When ZnCdSe2 (Pmn21) is calculated with WC (remark: doubtful: it includes the strain energy of another functional's geometry), the mixing energy relative to ZnSe and CdSe in the P42/mnm structure is 18.40 meV per atom. We ran SevenNet-l3i5 (machine-learned potential) on ZnCaGe (No. 189) and found that its K$_{0}$ is 51 GPa. We ran r2SCAN+SOC on As substituting for Sn in Pd6Sn2P (P31m) (1 in 12) and found that its average DOS within approximately ±0.4 eV of the Fermi level is 0.277 states/eV per atom. We ran DFT (LDA) on a neutral O interstitial in V6Ge2P (P31m) (27-atom cell, from the pure elements) (remark: doubtful: it includes the strain energy of another functional's geometry) and found that its ΔE$_{f}$ is -3.04 eV. We ran DFT (r2SCAN) on a neutral N vacancy in MgZr3N (Pm-3m) (35-atom cell, from the pure elements) and found that its ΔE$_{f}$ is 4.63 eV. When Nb$_{2}$N$_{3}$ (No. 62) is calculated with PET-OMAD-S (machine-learned potential), the formation energy is -1.14 eV/atom. We ran r2SCAN+rVV10 on Cu$_{Rh}$ in Al$_{7}$Rh$_{2}$Ru$_{5}$ (No. 10) (1/4 substitution) and found that its average DOS within approximately ±0.4 eV of the Fermi level is 0.521 states/eV per atom. We ran DFT-PBEsol on DyPtSb (F-43m) and found that its a is 6.536 Å. We ran vdW-DF3-opt2 on a (100) slab of Ga$_{2}$Zn$_{2}$Y (No. 139) (8.1-Å-thick slab) and found that its E$_{vac}$ − E$_{F}$ is 4.31 eV. When MnV$_{3}$Zr$_{2}$ (No. 166) is calculated with PBEsol+DMFT, the maximum PM-phase persistent d-shell moment is 0.280 Bohr magnetons and the largest unscreened (instantaneous) d-shell local moment is 1.996 Bohr magnetons. When Au$_{Pt}$ (4-fold site) in Al$_{4}$PdPt$_{3}$Ca$_{2}$ (No. 115) (1/12 substitution) is calculated with HSE12, the average DOS within approximately ±0.4 eV of the Fermi level is 0.363 states/eV per atom. We ran vdW-DF-cx on Sn$_{Ga}$ in GaB$_{4}$P$_{5}$ (No. 160) (1/4 substitution) (remark: doubtful: it includes the strain energy of another functional's geometry) and found that its substitutional energy is 2.34 eV.